{"compound": "Ag3MgCa3", "space_group": "C2/m", "method": "r2SCAN", "density of states at the Fermi level [per eV per atom]": 0.52}
{"compound": "NiPa2O6", "space_group": "Pnnm", "method": "r²SCAN+U", "net magnetization [Bohr magnetons per atom]": 0.00}
{"compound": "InZn2PdSr", "space_group": "Imm2", "method": "r2SCAN", "enthalpy of formation [eV atom⁻¹]": -0.45}
{"compound": "Mo2Ca3O7", "space_group": "Cc", "method": "r²SCAN+U", "average electron effective mass [m_0]": 8.20}
{"compound": "Na3Ce2ThS6", "space_group": "C2/m", "method": "r2SCAN", "cerium 5d density of states at the Fermi energy per eV per cerium atom": 0.82, "cerium 4f density of states at the Fermi energy per eV per cerium atom": 1.91, "thorium 6d density of states at the Fermi energy per eV per thorium atom": 0.79, "thorium 5f density of states at the Fermi energy per eV per thorium atom": 0.31, "sulfur 3p density of states at the Fermi energy per eV per sulfur atom": 0.053}
{"compound": "C18H20N4O8", "space_group": "P-1", "method": "r²SCAN+rVV10", "mean atoms-in-molecules (AIM) charge on C [e]": 0.55, "mean atoms-in-molecules (AIM) charge on H [e]": 0.28, "mean atoms-in-molecules (AIM) charge on O [e]": -1.26, "mean atoms-in-molecules (AIM) charge on N [e]": -1.36}
{"compound": "MnYSi2", "space_group": "Pnma", "method": "r2SCAN", "yttrium 4d density of states at the Fermi energy per eV per yttrium atom": 0.60, "manganese 3d density of states at the Fermi energy per eV per manganese atom": 0.99, "silicon 3p density of states at the Fermi energy per eV per silicon atom": 0.19}
{"compound": "Na3Ca2RuO6", "space_group": "C2/m", "method": "r²SCAN shifted to the HSE06 gap", "RI (λ = 589 nm, ⊥ ab plane)": 2.05, "a-axis refractive index at 589 nm": 2.12, "index of refraction along b at a wavelength of 589 nm": 2.12}
{"compound": "CrAg3Br2F6", "space_group": "P-1", "method": "r²SCAN+U", "atomic volume [A^3/atom]": 16.7}
{"compound": "ZnAuRhSc", "space_group": "I-4m2", "method": "r2SCAN", "number of 3d electrons per zinc atom in filled states": 10, "occupied Zn 3d band centre relative to EF [eV]": -7.57}
{"compound": "Li3PdPu2Se6", "space_group": "C2/m", "method": "r2SCAN", "mean Bader atomic volume of lithium [Å3]": 4.0, "mean Bader atomic volume of palladium [Å3]": 17.1, "mean Bader atomic volume of plutonium [Å3]": 21.0, "mean Bader atomic volume of selenium [Å3]": 32.9}
{"compound": "AgMnHf2", "space_group": "P4/mmm", "method": "r2SCAN", "real permittivity ε′ at 633 nm": 5.7, "imaginary part of the dielectric function at 633 nm": 18}
{"compound": "CuAl", "space_group": "Cm", "method": "r2SCAN", "enthalpy of formation [eV atom⁻¹]": -0.17, "experiment": "CuAl (C2/m): formation enthalpy -9.8 kcal/mol, or -0.212 eV/atom (298 K)"}
{"compound": "SnSrS2", "space_group": "Cm", "method": "r²SCAN+rVV10", "formation energy relative to the convex hull [meV per atom]": 30, "atomization energy per atom [eV atom⁻¹]": 4.37, "theoretical density [g/cc]": 4.29, "formation energy per atom including spin-orbit coupling [eV atom⁻¹]": -1.477}
{"compound": "GaZnCo2", "space_group": "P4/mmm", "method": "r2SCAN", "ρ × λ (worst axis) [×10⁻¹⁶ Ω m²]": 13.0}
{"compound": "UCu2Li2S4", "space_group": "C2/m", "method": "r2SCAN", "atomic volume [A^3/atom]": 18.7}
{"compound": "PtRhSr4", "space_group": "C2/c", "method": "r2SCAN", "electric field gradient Vzz at Rh [×10²¹ V/m²]": -5.95, "Rh-site field-gradient asymmetry parameter": 0.81}
{"compound": "Ba6Sb2AsSe", "space_group": "P2_1/c", "method": "r²SCAN+rVV10", "magnitude of the As quadrupole coupling constant [MHz]": 31.2, "maximum arsenic nuclear quadrupole resonance (NQR) frequency [MHz]": 16.9, "electric field gradient Vzz at Se [×10²¹ V/m²]": -3.37, "Se-site field-gradient asymmetry parameter": 0.89}
{"compound": "SiBiP", "space_group": "Pc", "method": "r²SCAN+rVV10", "plasma energy [eV]": 5.09, "root-mean-square Fermi velocity [×10⁵ m/s]": 13.7, "bulk resistivity × electron mean free path [×10⁻¹⁶ Ω m²]": 26.0, "minimum plasma frequency [eV]": 0.36, "ħω_p (max) [eV]": 6.44, "product of bulk resistivity and mean free path (ρ0λ) along the optimal axis [×10⁻¹⁶ Ω m²]": 16.2}
{"compound": "Co2Sc2Pa", "space_group": "Immm", "method": "r2SCAN", "mean Bader atomic volume of protactinium [Å3]": 25.7, "mean Bader atomic volume of scandium [Å3]": 12.4, "mean Bader atomic volume of cobalt [Å3]": 20.1}
{"compound": "Pd2RuLa4", "space_group": "C2/m", "method": "r2SCAN", "density of states at the Fermi level [per eV per atom]": 0.65}
{"compound": "TmAl", "space_group": "Pbcm", "method": "r2SCAN", "enthalpy of formation [eV atom⁻¹]": -0.48}
{"compound": "VCr4TlS8", "space_group": "Cm", "method": "r2SCAN", "splitting between the top valence band and the next same-spin band [eV]": 0.23}
{"compound": "CuCeKTe3", "space_group": "Cmcm", "method": "r²SCAN+rVV10", "electron effective mass along the a axis [m_0]": 20}